Simulation summary

Ni$_8$Pt (#139) by EAM (force field) → lowest q = 0 optical phonon frequency ν$_{opt}$ (minus sign if imaginary) 126.3 cm⁻¹
Ga$_2$IrMn$_2$Ni$_3$ (#115) by PBEsol+DMFT → largest screened d-shell local moment in the paramagnetic phase 3.540 μ_B, max. instantaneous d moment 3.700 μ_B
LaRhH6 (R-3m) by HSE06 → K$_0$ 70 GPa
Fe2Mn3Pt2Ni (Pmm2), +3% biaxial strain in the (001) plane by SCAN+rVV10 → average DOS within approximately ±0.2 eV of the Fermi level 0.935 states/eV per atom, electron spin polarization in an energy window around E$_F$ 2.26 %, largest single-site spin moment (m$_{max}$) 3.407 μ_B
CdTe$_8$Zn$_7$ (#160) by Stillinger-Weber (force field) → lowest q = 0 optical phonon frequency ν$_{opt}$ (minus sign if imaginary) 20.11 cm⁻¹
LiO$_3$Ru (#14) by HSE06 (remark: doubtful) → largest single-site spin moment (m$_{max}$) 0.608 μ_B
FeGe$_2$Mg$_6$ (#189) by PBEsol → ρ 3.488 g/cm^3, mean nearest-neighbour (NN) spacing 2.767 Å, unit-cell edge length a 7.782 Å, c lattice constant 3.149 Å, average first-shell bond length around the Mg site 2.932 Å
B$_2$FeOs$_2$Zr (#65), spin spiral, turn angle 120° by r2SCAN → magnetization M 0.00 μ_B/atom
Co$_4$RhTa (#216) by MACE-MPA-0 (machine-learned potential) (remark: without LO-TO splitting) → top zone-centre optical mode 301 cm⁻¹
C$_2$NbZr (#187), pressure: 5 GPa by PBEsol+DMFT → largest screened d-shell local moment in the paramagnetic phase 0.064 μ_B, max. instantaneous d moment 1.654 μ_B, quasiparticle mass enhancement 1/Z 1.029
GeLi$_2$S$_4$Sn (#8) by HSE06 (remark: doubtful: it includes the strain energy of another functional's geometry) → formation energy -0.82 eV atom⁻¹
Hf4B3C (Pm-3m) by r²SCAN-L → mean atomic volume 13.6 A^3/atom
Pt2CoAl3 (P4/mmm), on the lattice of Rh2CoAl3 by r2SCAN → average DOS within approximately ±0.2 eV of the Fermi level 0.291 states/eV per atom, electron spin polarization in an energy window around E$_F$ -1.64 %, largest single-site spin moment (m$_{max}$) 1.041 μ_B
C$_3$MoSiZr (#156), lattice fixed to that of TiMoSiC$_3$ by mBEEF → calculated band-gap energy 0.00 eV
GeSi (#160) by PBEsol → formation energy 0.02 eV atom⁻¹
Pb3Sb2O8 (C2/m), -1.5% biaxial strain in the (001) plane by LDA → electron effective mass m* 0.38 m_e